Computed values

| crystal | symmetry | functional | remark | alloy formation enthalpy from the Cm parent compounds Pt3S2Se4 and Pt3Te2Se4 [meV per atom] |
|---|---|---|---|---|
| monoclinic Pt3 S1 Se4 Te1 | Cm, monoclinic | HSE06+D3(BJ) | doubtful: it includes the strain energy of another functional's geometry | 13.19 |